* aqueous reaction Si(OSiH₃)(OH)₂-CH₃ + H2O (Si–C cleavage, low-k organosilicate cluster model), extra explicit H2O: 3, medium: pure water, mechanism: associative: PBE0-D3(BJ)/SMD//B3LYP-D4 (remark: this method missed its lab check; a lower path may exist) Gibbs free energy of activation ΔG‡ at 25 °C for the greatest climb from the reactants or any previously reached minimum 193.4 kJ/mol, common logarithm of the transition-state theory (TST) rate per bond per second in pure water at 25 °C -21.1
* the aqueous cleavage of the Si-O bond of SiH3-OH by HF2⁻, 3 further explicit waters, etchant at 1 mol/L, an alternative to the lowest path found, associative path: ωB97M-V/SMD//B3LYP-D4 (remark: this method missed its lab check; rough, as a constrained structure stands in for a saddle) Gibbs free energy of activation ΔG‡ at 25 °C for the greatest climb from the reactants or any previously reached minimum 67.2 kJ/mol
* attack of H₃PO₄(aq) that breaks the Si–N bond of Si(NH₂)(OH)₂-NH₂ (a cluster representing silicon nitride), 3 additional explicit H₂O, etchant at 1 mol L⁻¹, alternative pathway (associative) rather than the lowest found: LC-ωPBE-D3(BJ)/SMD//B3LYP-D4 (remark: this method missed its lab check; ωB97M-V's Si-N barriers are far below those from measured etch rates) Gibbs free energy of activation ΔG‡ at 25 °C for the greatest climb from the reactants or any previously reached minimum 40.3 kJ/mol
* attack of HF₂⁻ in water that cleaves the Si–N bond at the Si(OH)-NH corner of a Si₄(NH)₆ cage (a model of silicon nitride with the other corners H-capped), microsolvated by 3 additional H2O, c(etchant) = 1 mol/L, direct path without an adduct: r2SCAN-D4/SMD//B3LYP-D4 (remark: this method missed its lab check; ωB97M-V's Si-N barriers are far below those from measured etch rates) Gibbs free energy of activation ΔG‡ at 25 °C for the greatest climb from the reactants or any previously reached minimum 27.7 kJ/mol, log10 k (Eyring, per bond, k in s⁻¹, 25 °C, 1 M etchant) 7.9
* aqueous In-N scission with HF as the etching species (InCl₂(H₂O)-NH₂ cluster for InN), plus 3 explicit H2O, etchant conc. 1 M, route beginning with attachment of the incoming group to the metal: ωB97M-V/C-PCM//B3LYP-D4 (remark: this method missed its lab check; the metal has fewer neighbors than in many solids, so may react far more easily than its film; the metal may hold too few waters; ωB97M-V's barriers on metals are below measured ones) Gibbs free energy of activation ΔG‡ at 25 °C for the greatest climb from the reactants or any previously reached minimum 64.9 kJ/mol, log10 k (Eyring, per bond, k in s⁻¹, 25 °C, 1 M etchant) 1.4
* aqueous-phase silicon–oxygen bond cleavage by HF in hydrogen silsesquioxane modeled as the SiH₂(OSiH₃)–OSiH₃ cluster, 3 extra explicit H2O, [etchant] = 1 M, associative pathway: ωB97M-V/C-PCM//B3LYP-D4 (remark: this method missed its lab check) Gibbs free energy of activation ΔG‡ at 25 °C for the greatest climb from the reactants or any previously reached minimum 63.1 kJ/mol, log10 k (Eyring, per bond, k in s⁻¹, 25 °C, 1 M etchant) 1.7
* aqueous oxidation of the Si-Si bond of Si(OH)3-SiH2BH3⁻ (a cluster model of boron-doped silicon) by H2O2, with 3 extra water molecules treated explicitly, 1 mol L⁻¹ etchant, oxidation via a multistep mechanism: LC-ωPBE-D3(BJ)/SMD//B3LYP-D4 (remark: this method missed its lab check; a lower path may exist) Gibbs free energy of activation ΔG‡ at 25 °C for the greatest climb from the reactants or any previously reached minimum 142.8 kJ/mol, log10 k (Eyring, per bond, k in s⁻¹, 25 °C, 1 M etchant) -12.2
* wet-etch step in which aqueous HF₂⁻ breaks the Si(OH)₂-Si bond on a Si(100)-like edge of the H-capped Si10 cage, 3 extra explicit H2O, [etchant] = 1 M, associative pathway: ωB97M-V/C-PCM//B3LYP-D4 (remark: this method missed its lab check) Gibbs free energy of activation ΔG‡ at 25 °C for the greatest climb from the reactants or any previously reached minimum 51.2 kJ/mol, log10 k (Eyring, per bond, k in s⁻¹, 25 °C, 1 M etchant) 3.8
* aqueous cleavage of the Si-N bond of Si(NHSiH3)3-NH2 (a cluster model of silicon nitride) by water (helped by acetic acid), 3 extra explicit H2O, [etchant] = 1 M, associative pathway: ωB97M-V/C-PCM//B3LYP-D4 (remark: this method missed its lab check; ωB97M-V's Si-N barriers are far below those from measured etch rates) Gibbs free energy of activation ΔG‡ at 25 °C for the greatest climb from the reactants or any previously reached minimum 49.7 kJ/mol, log10 k (Eyring, per bond, k in s⁻¹, 25 °C, 1 M etchant) 4.1
* Sn–O bond-breaking reaction between OH⁻ and Sn(OH)₃-OSi(OH)₃ (tin silicate in the cluster approximation) under aqueous conditions, 3 additional explicit water molecules, 1 M etchant, hydrolysis: ωB97M-V/C-PCM//B3LYP-D4 (remark: this method missed its lab check; rough, as its top isn't a saddle; the metal has fewer neighbors than in many solids, so may react far more easily than its film; the metal may hold too few waters; ωB97M-V's barriers on metals are below measured ones; forms with a further bridge, which can be much lower, were left out) Gibbs free energy of activation ΔG‡ at 25 °C for the greatest climb from the reactants or any previously reached minimum 37.4 kJ/mol, log10 k (Eyring, per bond, k in s⁻¹, 25 °C, 1 M etchant) 6.2
* the aqueous cleavage of the Si-O bond of Si(OSiH3)3-OSiH3 (a cluster model of SiO2) by F⁻, 3 further explicit waters, etchant at 1 mol/L, associative path: LC-ωPBE-D3(BJ)/SMD//B3LYP-D4 (remark: this method missed its lab check) Gibbs free energy of activation ΔG‡ at 25 °C for the greatest climb from the reactants or any previously reached minimum 89.7 kJ/mol, log10 k (Eyring, per bond, k in s⁻¹, 25 °C, 1 M etchant) -2.9
* the aqueous cleavage of the Si-N bond of Si(OSiH3)2(NH2)-NHSiH3 (a cluster model of silicon oxynitride) by HF, 3 further explicit waters, etchant at 1 mol/L, a second alternative to the lowest path found, associative path: r2SCAN-D4/SMD//B3LYP-D4 (remark: this method missed its lab check; ωB97M-V's Si-N barriers are far below those from measured etch rates) Gibbs free energy of activation ΔG‡ at 25 °C for the greatest climb from the reactants or any previously reached minimum 71.5 kJ/mol
* aqueous-phase HCl attack that cleaves the Y–O bond of the Y-silicate model cluster Y(OH)₂(H₂O)-OSi(OH)₃, via initial addition of the incoming ligand to the metal, 1 M etchant as a preformed complex, 3 added explicit waters: LC-ωPBE-D3(BJ)/SMD//B3LYP-D4 (remark: this method missed its lab check; the metal has fewer neighbors than in many solids, so may react far more easily than its film; the metal may hold too few waters; ωB97M-V's barriers on metals are below measured ones; forms with a further bridge, which can be much lower, were left out) Gibbs free energy of activation ΔG‡ at 25 °C for the greatest climb from the reactants or any previously reached minimum 35.9 kJ/mol, per-bond log10 TST rate (rate in s⁻¹) for 1 M preassociated etchant at T = 25 °C 6.5
* aqueous cleavage of the Si-O bond of SiF3-OSO2OH (a cluster model of SiO2 in sulfuric acid) by F⁻, 3 extra explicit H2O, [etchant] = 1 M, associative pathway: ωB97M-V/C-PCM//B3LYP-D4 (remark: this method missed its lab check) Gibbs free energy of activation ΔG‡ at 25 °C for the greatest climb from the reactants or any previously reached minimum 17.9 kJ/mol, log10 k (Eyring, per bond, k in s⁻¹, 25 °C, 1 M etchant) 9.6
* aqueous-phase attack of the OH⁻ ion that cleaves the Si–N bond of Si(NH₂)₂F-NHSiH₃ (a cluster representing silicon nitride), 3 extra explicit H2O, [etchant] = 1 M, associative pathway: DLPNO-CCSD(T)/CBS//B3LYP-D4 plus ωB97M-V/SMD solvation (remark: this method missed its lab check; ωB97M-V's Si-N barriers are far below those from measured etch rates) Gibbs free energy of activation ΔG‡ at 25 °C for the greatest climb from the reactants or any previously reached minimum 57.1 kJ/mol, log10 k (Eyring, per bond, k in s⁻¹, 25 °C, 1 M etchant) 2.8
* aqueous oxidation of the Si-Si bond of Si(BH3⁻)(SiH3)(OH)-SiH3 (a cluster model of silicon with boron) by HO2⁻, 3 additional explicit water molecules, 1 M etchant, single-step oxidation, alternative to the lowest pathway found: LC-ωPBE-D3(BJ)/SMD//B3LYP-D4 (remark: this method missed its lab check; continuum solvation is poor at so high a charge) Gibbs free energy of activation ΔG‡ at 25 °C for the greatest climb from the reactants or any previously reached minimum 91.9 kJ/mol